Compound; Symmetry; System; Method; Net moment [μB/atom]; expt.
Na4Cr4PAs3; Pmm2; -; DFT-LDA; 0.7; -
Mo3ReS5Se3; P3m1; -0.8% biaxial strain in the (0001) plane; PBE+D3(BJ); 0.0; -
CoCu; Fd-3m, no. 227; -; WC; 0.8; -
CoFe6Pt; P4/mmm, no. 123; -3% strain along the [110] axis, no transverse cell relaxation; revPBE; 2.3; -
Co2Hf; Fd-3m, no. 227; -0.5% (001) biaxial strain; AM05; 0.2; -
Ag2CoCu; Pmm2, no. 25; P = 12 GPa; r²SCAN; 0.5; -
FeGaLa2O6; R-3, no. 148; in the La2FeAlO6 lattice; r2SCANh; 0.5; -
bcc Fe; Im-3m, no. 229; -; r²SCAN; 2.6; saturation moment per atom 2.22 μB (from saturation magnetisation)
CoFe2Ni; Fm-3m, no. 225; P = 3 GPa; vdW-DF-cx; 1.9; -
Mn2O5Se; C2/m, no. 12; -; r²SCAN; 0.0; -
CoCu2F7K; C2/c, no. 15; -; r²SCAN; 0.0; -
FeInO3; P6_3/mmc, no. 194; -; DFT-LDA; 0.5; -
BaFe2PbO6; P4/mmm; -2.4% biaxial strain in the (001) plane; RPBE; 0.7; -
BiFe2LaO6; R3, no. 146; antiferromagnetic order between adjacent (0001) planes; HSE03; 0.0; -
VMoS2Se2; P-6m2; +2.4% biaxial strain in the (0001) plane, other dimensions held; PBE+D3(BJ); 0.2; -
NiAs-type CrTe; P6_3/mmc, no. 194; -1.2% (11-20) biaxial strain; DFT-LDA; 1.7; unstrained CrTe (NiAs type, P63/mmc): saturation moment per atom 1.23 μB
NbS8VW2; Pmm2, no. 25; uniaxially strained by -1% along [100]; GGA-PBE; 0.1; -
ordered FeGe0.5Si0.5; P-6m2, no. 187; -; GGA-PBE; 0.6; FeGe0.5Si0.5 (alloy, cubic FeSi type, P213): saturation moment per atom 0.1 μB (polycrystal, 5 K, spontaneous moment, SQUID magnetometry)
AlCr2Se6V; R3, no. 146; -; rSCAN; 0.8; -
O4TlV2; Pnma, no. 62; -; PBE+U; 0.4; -
Fe7Mn2O17Sr4; P1, no. 1; -; PBE+U; 0.5; -
CoFeMnNi; Pmm2, no. 25; -; GGA-PBEsol; 0.9; CoFeMnNi (fcc, Fm-3m): saturation moment per atom 0.19 μB (as-cast, not at 0 K)
ReTe2; Pa-3, no. 205; +1.6% (110) biaxial strain; GGA-PBE; 0.3; -
CaMn4O8; R-3m, no. 166; -0.5% (0001) biaxial strain; GGA-PBE; 0.8; -